Computed values

Within HSE06, a Sb_Si-P_Ge pair in zincblende SiGe (space group #216) (an ordered alloy, charge +1, spin 1/2, about C3v symmetry, nucleus: Si with 4 Ge at 2.39 to 2.40 Å, 9.64 Å from the atom with the most spin, mean of 3 alike) (remark: rough, as it's sensitive to the k-mesh; the isotropic part lacks core polarization) is found to have an eigenvalue of A(²⁹Si) closest to zero of -14.9 MHz, a ²⁹Si hyperfine parameter A2 (principal values ordered by magnitude) of -15.2 MHz and a largest-magnitude principal component of A(²⁹Si) of -15.7 MHz.
Cr_Si in sinoite (disilicon dinitride oxide) (charge 0, spin 1, about C1 symmetry, nucleus: Si with 1 O at 1.62 Å and 3 N at 1.72 Å, 3.06 Å from the atom with the most spin) was studied in HSE06 (remark: the isotropic part lacks core polarization), where its eigenvalue of A(²⁹Si) closest to zero equals -9.66 MHz, its ²⁹Si hyperfine parameter A2 (principal values ordered by magnitude) equals -9.74 MHz and its largest-magnitude principal component of A(²⁹Si) equals -13.1 MHz.
Within HSE06, Tc_Si in low quartz (silica) (charge -1, spin 2, about C2 symmetry, nucleus: Si with 4 O at 1.58 to 1.63 Å, 3.19 Å from the atom with the most spin, mean of 2 alike) (remark: the isotropic part lacks core polarization) is found to have an eigenvalue of A(²⁹Si) closest to zero of -4.93 MHz, a ²⁹Si hyperfine parameter A2 (principal values ordered by magnitude) of -5.32 MHz and a largest-magnitude principal component of A(²⁹Si) of -7.17 MHz.
Within HSE06, a V_Si-Ti_Hf pair in hafnon (hafnium silicate) (charge -1, spin 1/2, about C2v symmetry, nucleus: Si with 4 O at 1.62 to 1.64 Å, 3.36 Å from the atom with the most spin, mean of 2 alike) (remark: the isotropic part lacks core polarization) is found to have an eigenvalue of A(²⁹Si) closest to zero of 0.51 MHz, a ²⁹Si hyperfine parameter A2 (principal values ordered by magnitude) of -0.58 MHz and a largest-magnitude principal component of A(²⁹Si) of 0.62 MHz.
Within HSE06, Mg_Si in β-silicon carbide (3C polytype, charge +1, spin 3/2, about Td symmetry, nucleus: Si with 4 C at 1.88 to 1.89 Å, 3.42 Å from the atom with the most spin, mean of 12 alike) (remark: the isotropic part lacks core polarization) is found to have an eigenvalue of A(²⁹Si) closest to zero of 1.19 MHz, a ²⁹Si hyperfine parameter A2 (principal values ordered by magnitude) of 1.45 MHz and a largest-magnitude principal component of A(²⁹Si) of 1.56 MHz.
Within HSE06, W_Si in diamond cubic silicon (charge -1, spin 1/2, about D2d symmetry, nucleus: Si with 3 Si at 2.35 to 2.36 Å and 1 W at 2.41 Å, 2.41 Å from the atom with the most spin, mean of 4 alike) (remark: the isotropic part lacks core polarization) is found to have an eigenvalue of A(²⁹Si) closest to zero of 39.3 MHz, a ²⁹Si hyperfine parameter A2 (principal values ordered by magnitude) of 39.9 MHz and a largest-magnitude principal component of A(²⁹Si) of 42.1 MHz.
Within HSE06, an O_i-Si_Zr pair in baddeleyite (zirconia) (charge -1, spin 1/2, about C1 symmetry, nucleus: Si with 4 O at 1.63 to 1.65 Å, part of the defect, 1.63 Å from the atom with the most spin) (remark: this charge is never the stable one; the isotropic part lacks core polarization) is found to have an eigenvalue of A(²⁹Si) closest to zero of 4.05 MHz, a ²⁹Si hyperfine parameter A2 (principal values ordered by magnitude) of 9.87 MHz and a largest-magnitude principal component of A(²⁹Si) of 11.7 MHz.
Within HSE06, Ir_Si in beta-silicon nitride (space group #176) (charge 0, spin 1/2, about Cs symmetry, nucleus: Si with 4 N at 1.71 to 1.72 Å, 3.14 Å from the atom with the most spin) (remark: the isotropic part lacks core polarization) is found to have an eigenvalue of A(²⁹Si) closest to zero of -9.75 MHz, a ²⁹Si hyperfine parameter A2 (principal values ordered by magnitude) of -10.0 MHz and a largest-magnitude principal component of A(²⁹Si) of -15.0 MHz.
F on O's site next to N on O's site in ZrSiO4 (space group I41/amd) (charge +1, spin 1/2, about Cs symmetry, nucleus: Si with 3 O at 1.62 to 1.63 Å and 1 N at 1.74 Å, 1.74 Å from the atom with the most spin) was studied in HSE06 (remark: the isotropic part lacks core polarization), where its eigenvalue of A(²⁹Si) closest to zero equals 32.1 MHz, its ²⁹Si hyperfine parameter A2 (principal values ordered by magnitude) equals 33.2 MHz and its largest-magnitude principal component of A(²⁹Si) equals 35.7 MHz.
Within HSE06, a V_As-Si_As pair in zincblende gallium arsenide (charge +1, spin 1/2, about Cs symmetry, nucleus: Si with 4 Ga at 2.35 to 2.42 Å, part of the defect, 6.15 Å from the atom with the most spin) (remark: this charge is never the stable one; the isotropic part lacks core polarization) is found to have an eigenvalue of A(²⁹Si) closest to zero of 0.84 MHz, a ²⁹Si hyperfine parameter A2 (principal values ordered by magnitude) of 1.17 MHz and a largest-magnitude principal component of A(²⁹Si) of 1.44 MHz.
Ga on Ge's site next to Si on Ge's site in rutile GeO2 (space group P42/mnm) (charge +1, spin 1, about Cs symmetry, nucleus: Si with 6 O at 1.73 to 1.85 Å, part of the defect, 4.62 Å from the atom with the most spin) was studied in HSE06 (remark: the isotropic part lacks core polarization), where its eigenvalue of A(²⁹Si) closest to zero equals 9.37 MHz, its ²⁹Si hyperfine parameter A2 (principal values ordered by magnitude) equals 10.2 MHz and its largest-magnitude principal component of A(²⁹Si) equals 10.4 MHz.